At the r²SCAN-D4//ωB97X-D3(BJ) level, the gas-phase ion-pair formation e⁻ + SeOBr2 → SeOBr⁺ + Br⁻ + e⁻ (remark: not checked against measurements) shows a thermochemical reaction threshold ΔE(0 K) of 7.83 eV.